PET-OMat-S (machine-learned potential) gives Sr2FeCuO6 (Fm-3m) a volume per atom of 12 Å³/atom.
r²SCAN predicts that a sheet of H4MgCdO4 (remark: doubtful) has a mh* (harmonic average over directions) of 1.208 mₑ.